Simulation summary

Formula & System & Functional & Result \\
\hline
polar orthorhombic Hf₀.₅Zr₀.₅O₂ (space group Pca2₁) & (001) film at +3% biaxial strain, one quasi-random Hf16Zr16O64 cell & r2SCAN+rVV10 & effective number of nearest neighbors of Hf 6.5; average first-shell bond length of Hf 2.145 Å; effective number of nearest neighbors of Zr 6.5; average first-shell bond length of Zr 2.159 Å; effective number of nearest neighbors of O 3.3; average first-shell bond length of O 2.153 Å \\
antipolar Pbca phase of HfO₂ & clamped to the polar phase's (011) plane at -2% biaxial strain, in its own lowest orientation & r2SCAN+rVV10 & effective number of nearest neighbors of Hf 6.9; average first-shell bond length of Hf 2.120 Å; effective number of nearest neighbors of O 3.5; average first-shell bond length of O 2.118 Å \\